Simulation summary

crystal & system & method & remark & nuclear quadrupole coupling constant C_Q of ⁶⁷Zn [MHz] & η (EFG) \\
\hline
melt-quenched amorphous InGaZnO$_{4}$ (quench rate 270 K/ps) & Zn atom (bonded to 4 O; 3.91 Å from the defect) at an O vacancy holding two H (charge 0; as two H on metals; the missing O was bonded to 2 In, 1 Ga and 1 Zn; nearest metals Ga at 1.8 Å, In at 2.2 Å, In at 2.3 Å, Zn at 2.3 Å and In at 3.6 Å) & r2SCAN & such values missed their lab check; a learned potential made the glass & 27.4 & 0.40 \\